In5Sb3As2 [C2, monoclinic] | PET-OMat-S (machine-learned potential) | bulk modulus: 42 GPa
CrRuFe2P4 [Pm, monoclinic] | MACE-MPA-0 (machine-learned potential) | bulk modulus: 185 GPa
ScIn2Ga2N5 [Imm2, orthorhombic] | r²SCAN | bulk modulus: 159 GPa
HfMo5 [Cmmm, orthorhombic] | PET-OMat-S (machine-learned potential) | bulk modulus: 216 GPa
ScRh4Ga3 [R-3m, rhombohedral] | r²SCAN | bulk modulus: 195 GPa
Y2Pt2In [P4/mbm, tetragonal] | r²SCAN | bulk modulus: 106 GPa
MgAg2Sn [P4/mmm] | HISS | bulk modulus: 71 GPa
MgCdO2 [P4/nmm] | SevenNet-l3i5 (machine-learned potential) | bulk modulus: 135 GPa
TaPtNi2 [P4/mmm] | EAM (force field) | bulk modulus: 196 GPa
Gd2Rh3Al [R-3m] | r²SCAN | bulk modulus: 134 GPa
SrVS3 [Pm-3m, cubic], in the unit cell of SrSiS3 | GGA-PBEsol | bulk modulus: 88 GPa
ReCoIn [I4mm, tetragonal] | r²SCAN | bulk modulus: 193 GPa
Gd3In5O12 [Ia-3d, cubic] | r²SCAN | bulk modulus: 141 GPa
Lu2ScInN [P4/mmm] | BEEF-vdW | bulk modulus: 96 GPa
Hf4Pd3Au [Pm, monoclinic] | MACE-MPA-0 (machine-learned potential) | bulk modulus: 137 GPa
FeCu [P4/mmm] | MACE-MPA-0 (machine-learned potential) | bulk modulus: 149 GPa
Hf6ZnBi2 [P-62m, hexagonal] | SevenNet-0 (machine-learned potential) | bulk modulus: 99 GPa
BiO2 [P42/mnm] | r²SCAN | bulk modulus: 137 GPa
Fe2PtPdNi2 [P4/mmm, tetragonal] | r²SCAN | bulk modulus: 200 GPa
Pd4Ag2ZnHg [P4/mmm] | GGA-PBEsol | bulk modulus: 154 GPa
Ag5InF8 [C2/m, monoclinic] | PET-MAD-S 1.6 (machine-learned potential) (remark: doubtful: it relaxed to a cell whose proportions differ from the given one's by over 8%) | bulk modulus: 51 GPa
Mg4Rh2IrAu [R-3m, rhombohedral] | SevenNet-0 (machine-learned potential) | bulk modulus: 114 GPa
W2CrMn [Fm-3m] | MACE-MPA-0 (machine-learned potential) | bulk modulus: 316 GPa
La2Rh4FeP3 [P-4m2, tetragonal] | GGA-PBEsol | bulk modulus: 170 GPa
BaInCuTe2Se [Cmc21, orthorhombic] | PET-OMat-S (machine-learned potential) | bulk modulus: 31 GPa
Rb3K2LiSb2 [R-3m, rhombohedral] | r²SCAN | bulk modulus: 13 GPa
AuCo2InSn4 [P-3m1, trigonal] | MACE-MPA-0 (machine-learned potential) | bulk modulus: 81 GPa
InSbSe2 [R-3m, rhombohedral] | GGA-PBEsol | bulk modulus: 46 GPa
La3Ru2Sn3 [C2/m, monoclinic] | HSE | bulk modulus: 67 GPa
SrMoF6 [Fm-3m, cubic] | PET-OMat-S (machine-learned potential) | bulk modulus: 48 GPa
half-Heusler ZrPdPb | HSE | bulk modulus: 122 GPa
MnFe2PtCo2 [P4mm, tetragonal] | MACE-MPA-0 (machine-learned potential) | bulk modulus: 196 GPa